With r2SCAN+D3(BJ), we obtain for a (11-20)-oriented SrZnSi surface (P6_3/mmc) (film thickness 8.5 Å) an IP of 3.59 eV.

With hybrid DFT (HSE06), we obtain for a (010)-oriented Cs2Pb2STe2 surface (C2/m) (film thickness 5.2 Å) an IP of 3.78 eV.